InSbO4 (Cmmm), at 600 K by DFT (r2SCAN) => median mean free path Λ of thermal energy carriers 25 nm, median v_g (heat carriers) 3.6 km s⁻¹, median lifetime of heat-carrying phonons 7.2 ps
ZnAl2SeS3 (P1), at 600 K by DFT (r2SCAN) => median mean free path Λ of thermal energy carriers 69 nm, median v_g (heat carriers) 3.1 km s⁻¹, median lifetime of heat-carrying phonons 20 ps
Na3AlP2 (#72), absolute temperature 300 K by DFT (r2SCAN) => median mean free path Λ of thermal energy carriers 4.0 nm, median v_g (heat carriers) 2.4 km s⁻¹, median lifetime of heat-carrying phonons 1.9 ps
Nb2NiSe2S4 (#12), absolute temperature 300 K by r2SCAN+rVV10 => median mean free path Λ of thermal energy carriers 85 nm, median v_g (heat carriers) 2.9 km s⁻¹, median lifetime of heat-carrying phonons 25 ps
KScSeS (#160), absolute temperature 600 K by DFT (r2SCAN) => median mean free path Λ of thermal energy carriers 7.0 nm, median v_g (heat carriers) 2.5 km s⁻¹, median lifetime of heat-carrying phonons 2.8 ps
Ta3B4 (#71), absolute temperature 300 K by DFT (r2SCAN) => median mean free path Λ of thermal energy carriers 150 nm, median v_g (heat carriers) 3.0 km s⁻¹, median lifetime of heat-carrying phonons 51 ps
Sr2MnAsO6 (I4/m), at 600 K by r2SCAN+U => median mean free path Λ of thermal energy carriers 7.1 nm, median v_g (heat carriers) 3.2 km s⁻¹, median lifetime of heat-carrying phonons 2.2 ps
Ra2MgMoO6 (#225), absolute temperature 300 K by DFT (r2SCAN) => median mean free path Λ of thermal energy carriers 59 nm, median v_g (heat carriers) 2.7 km s⁻¹, median lifetime of heat-carrying phonons 19 ps
full-Heusler Fe2TiGe, absolute temperature 600 K by DFT (r2SCAN) => median mean free path Λ of thermal energy carriers 19 nm, median v_g (heat carriers) 2.9 km s⁻¹, median lifetime of heat-carrying phonons 7.0 ps
BiInSe3 (#160), absolute temperature 300 K by r2SCAN+rVV10 => median mean free path Λ of thermal energy carriers 13 nm, median v_g (heat carriers) 1.5 km s⁻¹, median lifetime of heat-carrying phonons 7.6 ps
holmium orthovanadate (#141), absolute temperature 600 K by DFT (r2SCAN) => median mean free path Λ of thermal energy carriers 15 nm, median v_g (heat carriers) 2.9 km s⁻¹, median lifetime of heat-carrying phonons 4.8 ps
MgCoPdO4 (#74), absolute temperature 300 K by r2SCAN+U => median mean free path Λ of thermal energy carriers 140 nm, median v_g (heat carriers) 3.4 km s⁻¹, median lifetime of heat-carrying phonons 34 ps